## molybdenite (MoS2) [P63/mmc], S vacancy defect, 2H polytype, at the measured lattice, charge 0, atom: S with 3 Mo at 2.36 Å, 3.2 Å from the defect
r²SCAN results
remark: the vacancy's electrons may be shared out unevenly
ground-state Bader charge of S: -0.65 e
S Bader charge variation ΔQ with respect to the perfect lattice: -0.03 e

## IrAl [Pm-3m], S trapped at a vacancy of Ir, S next to 8 Al and 1 Ir
r²SCAN results
remark: the real crystal is probably full of vacancies, unlike this ideal one
net Bader charge of sulfur: -1.55 e
sulfur atomic volume V from Bader partitioning: 17.9 Å³

## amorphous InGaZnO4 with 6.9 OH per nm², S atom (in SH; bonded to H, and to Zn of the surface; accepting 2 H bonds from O, donating an H bond to O) of reacted H2S (split into SH (on Zn) and H (on O)), coverage 0.86 per nm²
r2SCAN on r2SCAN+rVV10 geometries results
remark: one small patch, and a learned potential made the glass; the surface is metastable, as it has a lower form; other products may be lower
ground-state Bader charge of S: -0.52 e
Bader charge on S in the core-hole state, including the charge of the hole: -0.32 e
number of electrons gained by the adsorbate on core-hole formation from Bader analysis, which overestimates the charge transfer: 0.38

## 2H-WS2, Nb replacing W, 2H polytype, at the measured lattice, charge -1, atom: S with 2 W at 2.40 Å and 1 Nb at 2.44 Å, 2.4 Å from the defect
r²SCAN results
ground-state Bader charge of S: -0.74 e
S Bader charge variation ΔQ with respect to the perfect lattice: -0.06 e